Simulation summary

At the PBE level, FeSi-type RuSi [P2₁3, No. 198] (at a pressure of 3 GPa) shows a lowest optical phonon at the zone centre (negative if imaginary) of 160.5 cm⁻¹.
According to revPBE+D3(BJ), InAlPSb [Pmm2] (+1% biaxial strain in the (001) plane) has a lowest optical phonon at the zone centre (negative if imaginary) of 59.44 cm⁻¹.
According to PET-OMAD-S (machine-learned potential), WNb2SnS8 [C2/m] has a lowest optical phonon at the zone centre (negative if imaginary) of 41.16 cm⁻¹.
According to SevenNet-0 (machine-learned potential), Pb₂AsNbO₆ [Pmm2, No. 25] (remark: doubtful: it relaxed to a cell whose proportions differ from the given one's by over 8%) has a lowest optical phonon at the zone centre (negative if imaginary) of -387.7 cm⁻¹.